| Compound | System | Method | Remark | Result |
|---|---|---|---|---|
| monoclinic HfO2(-111) hydroxylated to 2.3 OH/nm² at terminal sites and 2.3 OH/nm² at bridging sites | reaction [C6H6N]* + Ru(EtCp)2 → EtCp* + [C6H6N]Ru(EtCp) (Ru(EtCp)2 = bis(ethylcyclopentadienyl)ruthenium) at a full inhibitor layer of aniline (bound by aniline + OH* → C6H6N* + H2O; 4.6 per nm²), less one molecule per cell,, supercell area 1.31 nm², p_gas = 10 Pa | transition-state theory on optB88-vdW//r2SCAN+rVV10 | not checked against measurements; from a constrained structure, not a true saddle; with estimated vibrations | log10 k_fwd (k_fwd in s⁻¹, adsorbed reactant) at 250 °C -49.4 |
| bare W(110) surface | TaCl5 adsorbed on a full inhibitor layer of aniline (bound by aniline → C6H6N* + ½ H2; 2.7 per nm²), less one molecule per cell,, A = 1.48 nm² per cell | r2SCAN+rVV10 | not checked against measurements | non-dissociative adsorption energy (negative if bound) -3.80 eV |
| bare Cu(111) | reaction HfCl4 → HfCl3* + Cl* at a full inhibitor layer of imidazole (bound by imidazole → C3H3N2* + ½ H2; 6.1 per nm²), less one molecule per cell,, 1.48 nm² cell | r2SCAN+rVV10 | - | partial charge of the reacting Cu atom at the transition state from Bader analysis 0.05 e; partial charge of the reacting Hf atom at the transition state from Bader analysis 2.26 e; partial charge of the reacting Cl atom at the transition state from Bader analysis -0.68 e |
| bare Ru(10-10) surface | MoCl5 adsorbed on a full inhibitor layer of aniline (bound by aniline → C6H6N* + ½ H2; 3.3 per nm²), A = 0.92 nm² per cell | optB88-vdW//r2SCAN+rVV10 | not checked against measurements; its electronic state is in doubt; r2SCAN+rVV10's magnetism here may be an artefact; the adsorbed precursor is ionized, so this holds only at about one per cell | non-dissociative adsorption energy (negative if bound) -1.84 eV |
| bare Ir(111) surface | Mo(CO)6 adsorbed, A = 1.02 nm² per cell | r2SCAN+rVV10 | - | nearest-neighbour distance from the molecule's O to surface Ir 3.08 Å; net Bader charge of the adsorbed molecule -0.05 e |
| a-SiO2 (4.1 OH/nm²) | reaction O-H* + HfCl4 → O-HfCl3* + HCl at a full inhibitor layer of phenol (bound by phenol + OH* → C6H5O* + H2O; 4.1 per nm²), less one molecule per cell,, supercell area 1.45 nm², p_gas = 10 Pa | transition-state theory on rev-vdW-DF2//r2SCAN+rVV10 | not checked against measurements; one patch of a glass that a learned potential made; the slab has a lower form; with estimated vibrations | log10 of the net rate per site in s⁻¹ at 150 °C, for this reaction in the absence of competing ones -11.3; log10 of the net rate per site in s⁻¹ at 250 °C, for this reaction in the absence of competing ones -9.4; log10 of the net rate per site in s⁻¹ at 350 °C, for this reaction in the absence of competing ones -8.0 |
| bare (100) face of TiN | reaction [C2F3O2]* + Mo(CO)6 → [C2F3O2]Mo(CO)5* + CO at a full inhibitor layer of CF3COOH (bound by CF3COOH → C2O2F3* + ½ H2; 5.6 per nm²), less one molecule per cell,, A = 1.78 nm² per cell | rev-vdW-DF2//r2SCAN+rVV10 | not checked against measurements; from a constrained structure, not a true saddle | ΔE‡ relative to the separated reactants 4.69 eV; surface reaction barrier starting from the adsorbed state 5.23 eV |
| a-MoO3 with 4.1 OH/nm² (Mo native oxide model) | reaction C6H11* + H2O → C6H12O + H* at a full inhibitor layer of 3-hexyne (bound by hexyne + H* → C6H11*; 2.7 per nm²), supercell area 1.46 nm², p_gas = 10 Pa | transition-state theory on HSE06-D3(BJ)//r2SCAN+rVV10 | r2SCAN+rVV10 missed its lab check on layers' densities and losses; a higher saddle may lie on the way; an unconfirmed saddle; one patch of a glass that a learned potential made; the loss may only thin the layer; with estimated vibrations | log10 of the net rate per site in s⁻¹ at 150 °C, for this reaction in the absence of competing ones -11.4; log10 of the net rate per site in s⁻¹ at 250 °C, for this reaction in the absence of competing ones -9.0; log10 of the net rate per site in s⁻¹ at 350 °C, for this reaction in the absence of competing ones -7.3; log10 of the net rate per site in s⁻¹ at 450 °C, for this reaction in the absence of competing ones -6.1 |
| amorphous WO3 with an OH density of 4.1 nm⁻², as a model of native W oxide | HfCl4 adsorbed on a full inhibitor layer of 3-hexyne (bound by hexyne + H* → C6H11*; 2.7 per nm²), A = 1.46 nm² per cell | transition-state theory on r2SCAN+rVV10 | not checked against measurements; one patch of a glass that a learned potential made; with estimated vibrations | activation energy for molecular desorption from the Arrhenius equation at 250 °C 0.62 eV; log10(A_des / s⁻¹) for molecular desorption at 250 °C 17.8; log10 of the first-order rate constant for molecular desorption in s⁻¹ at 150 °C 10.4; log10 of the first-order rate constant for molecular desorption in s⁻¹ at 250 °C 11.8; log10 of the first-order rate constant for molecular desorption in s⁻¹ at 350 °C 12.8 |
| bare C54 TiSi2(001) surface | reaction Hf(MeCp)2Me(OMe) → C14H19HfO* + H* (by C-H scission; Hf(MeCp)2Me(OMe) = methoxo(methyl)bis(methylcyclopentadienyl)hafnium), A = 1.57 nm² per cell | r2SCAN+rVV10 | this method missed its lab check on barriers; the saddle may be that of another motion; the slab has a lower form | ΔE‡ relative to the separated reactants -1.58 eV; largest Ea from a path minimum 0.72 eV |
| amorphous Si3N4 bearing 4.3 fluorine atoms and 4.3 NH groups per square nanometer | reaction Ru(dmbd)(CO)3 → RuC9H10O3* (in which the surface's Si-N bond parts; Ru(dmbd)(CO)3 = tricarbonyl(2,3-dimethylbutadiene)ruthenium), supercell area 1.16 nm², p_gas = 10 Pa | transition-state theory on HSE06-D3(BJ)//r2SCAN+rVV10 | r2SCAN+rVV10 missed its lab check on sticking probabilities; its edge-sharing tetrahedra may be unusually reactive; one patch of a glass that a learned potential made; the product can fall back, so it assumes a further step that takes 1 s; the slab has a lower form; with estimated vibrations | log10 of the net rate per site in s⁻¹ at 150 °C, for this reaction in the absence of competing ones -18.3; log10 of the net rate per site in s⁻¹ at 250 °C, for this reaction in the absence of competing ones -15.3; log10 of the net rate per site in s⁻¹ at 350 °C, for this reaction in the absence of competing ones -13.3; log10 of the net rate per site in s⁻¹ at 450 °C, for this reaction in the absence of competing ones -12.3 |